r²SCAN predicts that Ti2V2C3 (space group R-3m) has an incompressibility of 241 GPa.